Compound  Symmetry  System  Theory  Remark  Result
(011) SSe2Y2 surface  Immm  terminated by Se over Y  r²SCAN+rVV10  -  surface formation energy 0.54 J/m²
As4Ga2SiZn  I-42m  vacancy on the zinc sublattice  r²SCAN with HSE06 band edges  further charges may be stable  charge-state transition level (0/−1) referenced to the VBM 0.02 eV; charge-state transition level (0/−1) under the CBM 1.66 eV; charge-state transition level (−1/−2) referenced to the VBM 0.09 eV; charge-state transition level (−1/−2) under the CBM 1.59 eV
(100) BaGe3Ir surface  I4mm  terminated by BaGe3Ir over BaGe3Ir  DFT-r2SCAN  -  Δz of surface Ba (positive away from the slab center) 0.13 Å; Δz of surface Ir (positive away from the slab center) -0.20 Å
(11-20) Au2Ga3Mg3Pd surface  P-62m  terminated by Ga over 2 Mg  DFT-r2SCAN  -  WF 3.87 eV